DFT results

## Hf$_{2}$ZrSe$_{6}$, freestanding sheet
GGA-PBEsol results
mean 2D Young's modulus: 67.69 N/m